At the HSEsol level, trigonal TaTi2C3(10-10) (P-3m1, trigonal) (10.7 Å film) shows a work function φ of 4.24 eV.
At the MS-PBEl level, hexagonal BaAuSn(11-20) (P6_3/mmc, hexagonal) (9.4 Å film) shows a work function φ of 3.36 eV.
According to PBEsol, orthorhombic Cu3AsTe4(010) (Pmn2_1, orthorhombic) (14.3 Å film) has a work function φ of 5.09 eV.
At the r²SCAN level, the (001) surface of HfZrCuSi4 (Cmcm) (5.5 Å film) shows a work function φ of 4.38 eV.
At the HSE12s level, tetragonal Nb3In(110) (P4/mmm, tetragonal) (9.6 Å film) shows a work function φ of 4.71 eV.
According to LDA, Cl substituting for S in a sheet of TiSSe (1 in 12) (remark: doubtful) has a work function φ of 5.53 eV.
At the r²SCAN level, hexagonal La3Co3Bi(0001) (P6_3/m, hexagonal) (8.5 Å film) shows a work function φ of 2.67 eV.
At the optPBE-vdW level, tetragonal RuRh4Al5(101) (P4/mmm, tetragonal) (11.7 Å film) shows a work function φ of 4.17 eV.
According to PBEsol, rhombohedral Ag5Cu3(11-20) (R3m, rhombohedral) (7.0 Å film) has a work function φ of 4.34 eV.
According to SCAN+rVV10, the (100) surface of Ti3Ag (P4/nmm) (8.6 Å film) has a work function φ of 3.61 eV.
According to optB88-vdW, monoclinic Ca3Pt4Si2(010) (C2/m, monoclinic) (4.2 Å film) has a work function φ of 3.64 eV.
According to HSE06, orthorhombic HfZr2N(100) (Cmc2_1, orthorhombic) (4.8 Å film) has a work function φ of 3.20 eV.
According to r²SCAN, the (100) surface of Fe2Co2Ni (I4mm) (3.7 Å film) has a work function φ of 4.05 eV.
According to r²SCAN, tetragonal Zr2Ag3(110) (I4/mmm, tetragonal) (9.5 Å film) has a work function φ of 4.01 eV.
At the BEEF-vdW level, rhombohedral PtNi3(10-10) (R-3m, rhombohedral) (6.8 Å film) shows a work function φ of 5.19 eV.
According to r²SCAN, tetragonal La5AgZn4(110) (P4/mmm, tetragonal) (10.5 Å film) (remark: doubtful: the cells may differ in a second way, such as a distortion that only some of them made, so their differences needn't come from the stated change) has a work function φ of 2.89 eV.
According to WC, a (001)-oriented film of CaPd2Sn (about 11 Å thick (on the ordered crystal's own axes)) has a work function φ of 2.93 eV.
According to PBEsol, hexagonal Nb4InC2Bi(11-20) (P-6m2, hexagonal) (6.5 Å film) has a work function φ of 3.88 eV.
According to PBEsol, hexagonal CoCu3(11-20) (P-6m2, hexagonal) (7.5 Å film) has a work function φ of 4.53 eV.
At the r²SCAN level, C14 Laves phase ScTc2(10-10) (P6_3/mmc, hexagonal) (13.5 Å film) shows a work function φ of 3.67 eV.
According to rVV10+SOC, cubic CoNiZn2(110) (Fm-3m, cubic) (4.0 Å film) has a work function φ of 4.52 eV.
At the r²SCAN level, monoclinic Co4Al5Si(010) (C2/m, monoclinic) (7.9 Å film) shows a work function φ of 4.72 eV.
According to AM05, a (0001)-oriented film of Li2NiO2 (about 10 Å thick, with Cu for the outermost Li) has a work function φ of 3.78 eV.
At the r²SCAN level, trigonal PtCu4Ga(10-10) (P-3m1, trigonal) (10.8 Å film) shows a work function φ of 4.66 eV.